{"formula": "L12-ordered Fe3Pt", "case": "-0.5% biaxial strain in the (111) plane", "xc": "DFT-PBEsol", "calculated band gap [eV]": 0.00}
{"formula": "HfZr2PtAu2Al3", "sg": "Amm2", "xc": "DFT (r2SCAN)", "lattice constant a [Å]": 4.100, "lattice constant b [Å]": 11.67, "lattice constant c [Å]": 6.798, "density [g/cm³]": 10.53, "mean distance to the nearest neighbour [Å]": 2.669, "shortest distance from Zr to its first shell of neighbours [Å]": 2.808}